- InSb:Mg (F-43m, N_Mg = 9.0×10²⁰ cm⁻³, 6.25% of In sites), periodically arranged neutral impurities, cell dimensions from r2SCAN+rVV10 for the undoped crystal, no spin-orbit interaction: DFT (r2SCAN) (remark: not checked against measurements) Fermi energy measured down from the top of the valence band in the dopant-free host with as many holes and a uniform neutralizing background 0.305 eV
- CdTe:As (F-43m, N_As = 9.0×10²⁰ cm⁻³, 6.25% of Te sites), periodically arranged neutral impurities, cell dimensions from r2SCAN+rVV10 for the undoped crystal, no spin-orbit interaction: HSE06 on r2SCAN geometries (remark: not checked against measurements) E_V − E_F 0.185 eV, Fermi level position below the conduction band minimum 1.604 eV
- 1.4×10²¹ cm⁻³ Zn-doped InAlP2 (P-4m2 host, In-site dopant fraction 12.5%), ordered alloy, neutral dopants in a periodic supercell, undoped r2SCAN lattice parameters, without SOC: DFT (r2SCAN) (remark: not checked against measurements) rigid-band E_V − E_F of the undoped host at the same hole density 0.297 eV, rigid-band DOS at E_F of the host at the same p-type carrier concentration 9.4e+21 per eV per cm³
- CdTe (F-43m) with P on 6.25% of the Te sites (9.0×10²⁰ cm⁻³), periodic array of neutral dopants, at the undoped r2SCAN+rVV10 lattice, no spin-orbit coupling: TASK on r2SCAN geometries (remark: not checked against measurements) E_V − E_F 0.183 eV, Fermi level position below the conduction band minimum 2.118 eV
- AlAs:C (F-43m, N_C = 3.4×10²⁰ cm⁻³, 1.56% of As sites), neutral dopants arranged periodically, fixed undoped r2SCAN cell, without spin-orbit interaction: LAK on r2SCAN geometries (remark: not checked against measurements) E_V − E_F 0.086 eV, Fermi level position below the conduction band minimum 2.238 eV
- ZnTe (F-43m) with P on 6.25% of the Te sites (1.1×10²¹ cm⁻³), periodic array of neutral dopants, at the undoped r2SCAN+rVV10 lattice, no spin-orbit coupling: LAK on r2SCAN geometries (remark: not checked against measurements) rigid-band E_V − E_F of the undoped host at the same hole density 0.252 eV, rigid-band DOS at E_F of the host at the same p-type carrier concentration 7e+21 per eV per cm³
- GaAs:Sn (F-43m, N_Sn = 6.9×10²⁰ cm⁻³, 3.12% of As sites), neutral dopants arranged periodically, fixed undoped r2SCAN cell, without spin-orbit interaction: HSE06 on r2SCAN geometries (remark: not checked against measurements) rigid-band E_V − E_F of the undoped host at the same hole density 0.228 eV, rigid-band DOS at E_F of the host at the same p-type carrier concentration 4.7e+21 per eV per cm³
- ZnSe:N (F-43m, N_N = 3.4×10²⁰ cm⁻³, 1.56% of Se sites), neutral dopants arranged periodically, fixed undoped r2SCAN cell, without spin-orbit interaction: TASK on r2SCAN geometries (remark: not checked against measurements) E_V − E_F 0.087 eV, Fermi level position below the conduction band minimum 2.795 eV